Calculated properties

When GaGe2Br7 (P-1) is calculated with r2SCAN+D4, the lattice energy (E_latt) is 216.6 kJ mol⁻¹.